Simulation summary

1. GaNi6Te2 (Cmmm, no. 65): r²SCAN crystal density 8.72 g/cm^3, decomposition energy ΔE_d (compound minus competing phases) 132 meV per atom, cohesive energy 4.04 eV atom⁻¹, electronic DOS g(E_F) 0.64 per eV per atom
2. HfS5Y2 (Pnma, no. 62): r2SCAN+rVV10 crystal density 5.36 g/cm^3, decomposition energy ΔE_d (compound minus competing phases) -13 meV per atom, cohesive energy 6.05 eV atom⁻¹
3. BaMgN3V (Cmcm, no. 63): r²SCAN crystal density 5.11 g/cm^3, decomposition energy ΔE_d (compound minus competing phases) 176 meV per atom, cohesive energy 4.85 eV atom⁻¹
4. AgAlBeMgTe4 (I-4, no. 82): r2SCAN+rVV10 crystal density 4.90 g/cm^3, decomposition energy ΔE_d (compound minus competing phases) 18 meV per atom, cohesive energy 3.38 eV atom⁻¹
5. AuC32Cl6SSc8Zr28 (P3m1, no. 156): r²SCAN crystal density 5.69 g/cm^3, decomposition energy ΔE_d (compound minus competing phases) 47 meV per atom, cohesive energy 7.05 eV atom⁻¹, electronic DOS g(E_F) 0.13 per eV per atom
6. ScHf2Tl2N2 (P-3m1): r²SCAN crystal density 11.80 g/cm^3, decomposition energy ΔE_d (compound minus competing phases) 104 meV per atom, cohesive energy 5.51 eV atom⁻¹, electronic DOS g(E_F) 0.28 per eV per atom
7. BeO88Sr7Ta32 (P3, no. 143): r²SCAN crystal density 7.77 g/cm^3, decomposition energy ΔE_d (compound minus competing phases) 17 meV per atom, cohesive energy 7.26 eV atom⁻¹
8. GaGeLi3Se5 (Pna21, no. 33): r²SCAN crystal density 3.91 g/cm^3, decomposition energy ΔE_d (compound minus competing phases) 0 meV per atom, cohesive energy 3.37 eV atom⁻¹
9. O5TaU (C2/c, no. 15): r2SCAN+U crystal density 8.45 g/cm^3, decomposition energy ΔE_d (compound minus competing phases) -11 meV per atom
10. Al7GaLa7O24Pb (P1, no. 1): r2SCANh crystal density 6.91 g/cm^3
11. Cu6KNi30Ta6Te6 (Cmmm, no. 65): r2SCAN+rVV10 crystal density 9.05 g/cm^3, decomposition energy ΔE_d (compound minus competing phases) 8 meV per atom, cohesive energy 5.11 eV atom⁻¹, electronic DOS g(E_F) 0.26 per eV per atom
12. 4H-gold (P63/mmc, no. 194): r2SCAN+rVV10 crystal density 18.97 g/cm^3, decomposition energy ΔE_d (compound minus competing phases) 2 meV per atom, cohesive energy 3.81 eV atom⁻¹, electronic DOS g(E_F) 0.27 per eV per atom; vs experiment: Au (Fm-3m): cohesive energy 3.82 eV per atom (heat of atomization); Au (native gold, Fm-3m): density 19.3 g/cm³
13. Se2Ta3 (I4/mmm, no. 139): r2SCAN+D4 crystal density 11.84 g/cm^3, electronic DOS g(E_F) 0.347 per eV per atom
14. ZnAl2Se4 (Fd-3m): r²SCAN crystal density 4.87 g/cm^3, decomposition energy ΔE_d (compound minus competing phases) 42 meV per atom, cohesive energy 3.63 eV atom⁻¹; vs experiment: density 4.84 g/cm³ (spinel, high-pressure phase, made at 4.5 GPa and 400 C, X-ray density)
15. Bi2CsCu12Ni4Si14Tb7 (P4/mmm, no. 123): r²SCAN crystal density 7.43 g/cm^3, decomposition energy ΔE_d (compound minus competing phases) 17 meV per atom, electronic DOS g(E_F) 0.31 per eV per atom
16. Mg3AsN (P63/mmc): r²SCAN crystal density 3.48 g/cm^3, decomposition energy ΔE_d (compound minus competing phases) 94 meV per atom, cohesive energy 3.36 eV atom⁻¹
17. N8W5 (P63/mmc, no. 194): r²SCAN crystal density 11.86 g/cm^3, decomposition energy ΔE_d (compound minus competing phases) 188 meV per atom, cohesive energy 6.37 eV atom⁻¹, electronic DOS g(E_F) 0.10 per eV per atom
18. Ca2NiSi3 (C2221, no. 20): r²SCAN crystal density 3.19 g/cm^3, decomposition energy ΔE_d (compound minus competing phases) 61 meV per atom, cohesive energy 4.35 eV atom⁻¹, electronic DOS g(E_F) 0.35 per eV per atom
19. Ti3TaNbC4N (Cm): r²SCAN crystal density 7.61 g/cm^3, decomposition energy ΔE_d (compound minus competing phases) 20 meV per atom, cohesive energy 7.44 eV atom⁻¹, electronic DOS g(E_F) 0.28 per eV per atom
20. Al3Au2Ga (Pn-3m, no. 224): r²SCAN crystal density 8.28 g/cm^3, decomposition energy ΔE_d (compound minus competing phases) 2 meV per atom, cohesive energy 3.83 eV atom⁻¹, electronic DOS g(E_F) 0.29 per eV per atom
21. Ca6Ga5Mg (Cmmm, no. 65): r²SCAN crystal density 3.38 g/cm^3, decomposition energy ΔE_d (compound minus competing phases) 58 meV per atom, cohesive energy 2.79 eV atom⁻¹, electronic DOS g(E_F) 0.47 per eV per atom
22. Zn2NiRe2TeO14 (P-3): r2SCAN+rVV10 crystal density 6.06 g/cm^3, decomposition energy ΔE_d (compound minus competing phases) 12 meV per atom, cohesive energy 4.82 eV atom⁻¹
23. Ag8HfHg3Se8Sn3TcTe8 (C2, no. 5): r2SCAN+rVV10 crystal density 6.52 g/cm^3, decomposition energy ΔE_d (compound minus competing phases) 167 meV per atom, cohesive energy 3.10 eV atom⁻¹
24. CrLiO4Si (Pnma, no. 62): r2SCAN+U crystal density 3.74 g/cm^3, decomposition energy ΔE_d (compound minus competing phases) 20 meV per atom